DFT results

reaction CH3C(CH3)CHC(CH3)CH3* → Hdmpd* + H* on Ru(10-11), Hdmpd: 2,4-dimethyl-1,3-pentadiene; optB88-vdW//rev-vdW-DF2 (remark: the same calculation in rev-vdW-DF2 missed its lab check); activation barrier from the adsorbed reactant 0.13 eV
surface step CHCHCHC* ⟶ CHCHCH* + C* on the silicon-terminated (112) facet of tetragonal WSi2; optB88-vdW//rev-vdW-DF2 (remark: the same calculation in rev-vdW-DF2 missed its lab check; the surface itself rearranges; the barrier may be too low, as DFT didn't follow the whole path; a much lower path may exist); activation barrier from the adsorbed reactant 1.58 eV
H_i in a-In-Ga-Zn-O (In:Ga:Zn = 1:1:2), 162-atom sample no. 1; DFT-r2SCAN (remark: a learned potential made the glass; not checked against measurements; the RPA puts such levels lower in energy); transition level below conduction band (+1/-1, between each charge's most stable site, counting only the hydride at -1) -0.94 eV; transition level below conduction band (+1/-1, between each charge's most stable site) -0.62 eV
wurtzite GaN doped with 33.3% Y on the cation sites, (0001) film at 0% biaxial strain, one quasi-random Ga32Y16N48 cell, lowest unconstrained path found for polarization reversal in 48 formula units; DFT-PBEsol (remark: not checked against measurements); switching barrier 48.3 meV per formula unit
amorphous indium gallium oxide with an atomic In:Ga ratio of 2:1, In atom (neighbours O at 1.95, 2.03, 2.04 and 2.07 Å; nearest metal In at 3.12 Å; 4.68 Å from the defect) at an O vacancy (charge +1; the missing O was bonded to 2 In and 1 Ga; nearest metals Ga at 1.9 Å, In at 2.0 Å, In at 2.7 Å, In at 3.3 Å and In at 3.5 Å); DFT-r2SCAN (remark: a learned potential made the glass; it may ionize in a larger cell; this form is never the stable one in HSE06); net s spin on the atom (in its PAW sphere) 0.002 electrons; net p spin on the atom (in its PAW sphere) 0.001 electrons; net d spin on the atom (in its PAW sphere) 0.000 electrons
the reaction H2* → 2 H* on Mo(111); harmonic transition-state theory on rev-vdW-DF2 (remark: this method missed its lab check on barriers); log10 of the forward rate constant in s⁻¹ (200 °C) 12.6; log10 of the forward rate constant in s⁻¹ (300 °C) 12.6; log10 of the forward rate constant in s⁻¹ (400 °C) 12.7; log10 of the backward rate constant in s⁻¹ (300 °C, per site at unit coverages) 4.7; log10 of the reaction probability per collision from the gas (300 °C) -0.4
monoclinic indium gallium zinc oxide in No. 10, nearest-neighbor Si(Ga)–O(i) pair, with its cations ordered, in its lowest form at each charge; DFT-HSE06 (remark: not checked against measurements); transition level above the valence band top at a hydrostatic volume change of -1.5% (+1/-1) 2.122 eV; transition level above the valence band top at a hydrostatic volume change of +1.5% (+1/-1) 2.179 eV; transition level above the valence band top at -2% biaxial strain in the (001) plane (+1/-1) 2.433 eV; transition level above the valence band top at +2% biaxial strain in the (001) plane (+1/-1) 1.891 eV; transition level above the valence band top at -1% strain under uniaxial stress along [100] (+1/-1) 2.163 eV; transition level above the valence band top at +1% strain under uniaxial stress along [100] (+1/-1) 2.144 eV
dissociation of adsorbed CH3CH(CH2)CH3 into adsorbed CH3C(CH2)CH3 and H on the Al/Co-terminated CoAl(110) surface; harmonic transition-state theory on RPBE//rev-vdW-DF2; log10 of the forward rate constant in s⁻¹ (200 °C) 8.9; log10 of the forward rate constant in s⁻¹ (300 °C) 9.4; log10 of the forward rate constant in s⁻¹ (400 °C) 9.8; log10 of the backward rate constant in s⁻¹ (300 °C, per site at unit coverages) 6.0
monoclinic ordered In0.125Al0.875N in No. 8, W(i), an ordered alloy, with the pure elements as reservoirs; rev-vdW-DF2 with HSE06 band edges (remark: a lower state may be missing; not checked against measurements); formation energy with Fermi level in mid gap 8.56 eV; most stable charge with Fermi level in mid gap 2 e
Al(CH3)Cl* → AlCl* + CH3* on Co(0001); RPBE//rev-vdW-DF2 (remark: this method puts whole depositions too far uphill); reaction energy (each species adsorbed separately) -0.03 eV
a-SiO2 with CH3 bonded to surface Si at 4.1 groups/nm², O atom (in OH; bonded to H, and to Si of the surface) of reacted OH (bonded to the surface, from which CH3 came loose), coverage 0.69 per nm²; r2SCAN ΔSCF on r2SCAN+rVV10 geometries (remark: its lab check passed, but had no case like this; one small patch, and a learned potential made the glass; other products may be lower); core-level O 1s binding energy (from the vacuum level of the adsorbate-free surface, calibrated to one measured line) 537.77 eV; core-level O 1s binding-energy shift (relative to the substrate's own line) 0.43 eV; initial-state part of the O 1s shift (relative to the substrate's own line) 0.03 eV; final-state (screening) part of the O 1s shift (relative to the substrate's own line) 0.40 eV
an isolated pair of neutral Ru and W atoms, lowest electronic state found; scalar-relativistic r2SCAN; energy of the next electron configuration found above the lowest (1.5 Å apart) 0.42 eV; energy of the next electron configuration found above the lowest (1.6 Å apart) 0.26 eV; energy of the next electron configuration found above the lowest (1.8 Å apart) 0.04 eV; energy of the next electron configuration found above the lowest (2 Å apart) 0.18 eV
the gas-phase reaction Al(iPr-amd)Cl2 → Al(CH3CH(CH3)NC(CH3)NCHCH3)Cl2 + CH3, iPr-amd: N,N'-diisopropylacetamidinate; ωB97M(2)//PBE0-D3(BJ) (remark: not checked against measurements); reaction enthalpy at 298 K 338.1 kJ/mol
the gas-phase reaction Zn(nBu)Cl → ZnHCl + C4H8, C4H8: 1-butene; PBE0-D3(BJ) (remark: not checked against measurements); reaction enthalpy at 298 K 112.0 kJ/mol; reaction entropy at 298 K and 1 bar 144 J/(mol K)
uncovered Ru(0001) compared with a SiOCH surrogate, methylated amorphous SiO2 carrying 2.8 Si-bound CH3 and 1.4 OH per nm², initial uptake of bis(ethylcyclopentadienyl)ruthenium after the inhibitor chlorotrimethylsilane (100 Pa; a layer with a one-molecule gap in each cell wherever it stays), precursor at 10 Pa; transition-state theory on rev-vdW-DF2//r2SCAN+rVV10 (no better than guessing on published processes) (remark: this method missed its lab check on sticking probabilities; first steps on ideal surfaces, not a film's selectivity; one patch of a glass that a learned potential made; the slab may have a lower form; this approach missed its lab check on selectivity; uptake on Ru(0001) may be too high; uptake on SiOCH may be too high); log10 of the uptake rate on Ru(0001) over that on SiOCH (250 °C) 17.8; log10 of the uptake rate on Ru(0001) over that on SiOCH (350 °C) 15.0
4H-carborundum in No. 186, Mg(C), on the 2a site with 4 Si neighbours at a mean 1.89 Å, with the pure elements as reservoirs; DFT-HSE06 (remark: not checked against measurements); formation energy with Fermi level in mid gap 8.68 eV; most stable charge with Fermi level in mid gap 2 e; formation energy with Fermi level at valence band top (charge +4) 3.57 eV; formation energy with Fermi level at valence band top (charge +3) 4.31 eV; formation energy with Fermi level at valence band top (charge +2) 5.54 eV; formation energy with Fermi level at valence band top (charge 0) 9.21 eV